First-principles data

Calculations on CuFeCr4S8 in F-43m with DFT (r2SCAN) yield a density of 3.99 g/cm³, an energy above competing phases of -31 meV/atom and a cohesive energy of 4.24 eV/atom.
Calculations on orthorhombic Rb2WO4 in Fddd with DFT-PBE yield a density of 4.30 g/cm³, an energy above competing phases of -154 meV/atom and a cohesive energy of 5.42 eV/atom.
Calculations on tetragonal CrReO4 in I4_1md with r2SCAN+U yield a density of 7.98 g/cm³, an energy above competing phases of 42 meV/atom and a states at Fermi level of 0.15 per eV per atom.
With r2SCAN+rVV10, we obtain for Tl2Au2ThTe4 in C2/m a density of 9.40 g/cm³ and a cohesive energy of 3.81 eV/atom.
Calculations on tetragonal HfSiS in P4/nmm with r2SCAN+rVV10 yield a density of 8.01 g/cm³, an energy above competing phases of -104 meV/atom, a cohesive energy of 6.16 eV/atom and a states at Fermi level of 0.12 per eV per atom.
Calculations on orthorhombic PmO(NO3) in Pmmn with rev-vdW-DF2 yield a density of 5.10 g/cm³ and an energy above competing phases of -74 meV/atom.
Calculations on monoclinic InAlSi2O6 in C2 with DFT (r2SCAN) yield a density of 2.81 g/cm³ and a cohesive energy of 5.99 eV/atom.
Calculations on tetragonal SrSiN2 in I-42d with DFT (r2SCAN) yield a density of 4.54 g/cm³, an energy above competing phases of 58 meV/atom and a cohesive energy of 5.34 eV/atom.
With DFT (r2SCAN), we obtain for monoclinic MnGeTe3 in C2/m a density of 5.60 g/cm³, an energy above competing phases of 1 meV/atom, a cohesive energy of 3.05 eV/atom and a states at Fermi level of 0.41 per eV per atom.
Calculations on tetragonal Dy2MgGe2 in P4/mbm with DFT-PBE yield a density of 7.32 g/cm³, an energy above competing phases of -26 meV/atom and a states at Fermi level of 0.31 per eV per atom.
Calculations on Zr5MnIn3 in P63/mcm with DFT (r2SCAN) yield a density of 7.22 g/cm³, an energy above competing phases of 69 meV/atom, a cohesive energy of 4.60 eV/atom and a states at Fermi level of 0.81 per eV per atom.
With r2SCAN+rVV10, we obtain for triclinic BeSbF5 in P1 a density of 3.92 g/cm³, an energy above competing phases of 22 meV/atom and a cohesive energy of 4.51 eV/atom.
Calculations on Cs4NiPtAs4 in C2/m with DFT (r2SCAN) yield a density of 5.41 g/cm³, an energy above competing phases of -3 meV/atom and a cohesive energy of 3.06 eV/atom.
With DFT (r2SCAN), we obtain for Hf5CuGe3 in P63/mcm a density of 12.07 g/cm³, an energy above competing phases of 69 meV/atom, a cohesive energy of 5.86 eV/atom and a states at Fermi level of 0.60 per eV per atom.
Calculations on orthorhombic BaCa6Cu in Cmcm with DFT-PBE yield a density of 2.28 g/cm³, a cohesive energy of 2.12 eV/atom and a states at Fermi level of 1.32 per eV per atom.
With r2SCAN+rVV10, we obtain for LiF·H2O in P2 a density of 1.91 g/cm³, an energy above competing phases of 57 meV/atom and a cohesive energy of 3.87 eV/atom.
With DFT (r2SCAN), we obtain for PbNiF6 in R-3 a density of 5.91 g/cm³, an energy above competing phases of -38 meV/atom and a cohesive energy of 3.76 eV/atom.
With r2SCAN+rVV10, we obtain for tetragonal Bi2Th3O7Se2 in P4/nmm a density of 9.21 g/cm³, an energy above competing phases of 18 meV/atom and a cohesive energy of 6.53 eV/atom.
With DFT (r2SCAN), we obtain for trigonal LuMg3 in P3m1 a density of 4.23 g/cm³, an energy above competing phases of 11 meV/atom, a cohesive energy of 2.39 eV/atom and a states at Fermi level of 0.59 per eV per atom.
With DFT (r2SCAN), we obtain for CsCr2F6 in Imma a density of 4.06 g/cm³, a cohesive energy of 4.47 eV/atom and a states at Fermi level of 0.32 per eV per atom.
Calculations on trigonal Rb2MoF6 in P-3m1 with r2SCAN+U yield a density of 4.23 g/cm³ and an energy above competing phases of -47 meV/atom.
With DFT (r2SCAN), we obtain for tetragonal ScW4Al8 in I4/mmm a density of 7.51 g/cm³, an energy above competing phases of 120 meV/atom, a cohesive energy of 5.11 eV/atom and a states at Fermi level of 0.50 per eV per atom.
Calculations on HgPdS2 in I41/a with r2SCAN+rVV10 yield a density of 7.72 g/cm³, an energy above competing phases of 30 meV/atom and a cohesive energy of 3.16 eV/atom.
With DFT (r2SCAN), we obtain for orthorhombic AgRhTiS4 in Imma a density of 4.83 g/cm³, an energy above competing phases of 21 meV/atom and a cohesive energy of 4.43 eV/atom.
Calculations on Na3LuBr6 in P-31c with DFT-PBE yield a density of 3.72 g/cm³, an energy above competing phases of -2 meV/atom and a cohesive energy of 3.26 eV/atom.
Calculations on rhombohedral Ba3GaGeH5 in R3m with DFT (r2SCAN) yield a density of 4.42 g/cm³, an energy above competing phases of 29 meV/atom and a cohesive energy of 3.05 eV/atom.
Calculations on monoclinic K3MnN3 in C2/m with DFT (r2SCAN) yield a density of 2.88 g/cm³ and a cohesive energy of 3.19 eV/atom.
Calculations on orthorhombic Sr2AlOsO6 in Cmmm with DFT (r2SCAN) yield a density of 6.98 g/cm³ and a cohesive energy of 5.80 eV/atom.
Measurements on Ba2ZnS3 (orthorhombic, Pnma) find a density of 4.52 g/cm³ (calculated from lattice parameters). Calculations on orthorhombic Ba2ZnS3 in Cmc2_1 with DFT (r2SCAN) yield a density of 4.46 g/cm³, an energy above competing phases of 50 meV/atom and a cohesive energy of 4.31 eV/atom.
With DFT (r2SCAN), we obtain for Sc2Ti2As3 in I213 a density of 5.52 g/cm³, an energy above competing phases of 165 meV/atom, a cohesive energy of 4.87 eV/atom and a states at Fermi level of 0.74 per eV per atom.
With r2SCAN+rVV10, we obtain for Pd2Se3 in Pmmn a density of 6.38 g/cm³, an energy above competing phases of 74 meV/atom, a cohesive energy of 3.67 eV/atom and a states at Fermi level of 0.13 per eV per atom.
With DFT-PBEsol, we obtain for orthorhombic TiH in Pnma a density of 4.30 g/cm³ and a states at Fermi level of 0.72 per eV per atom.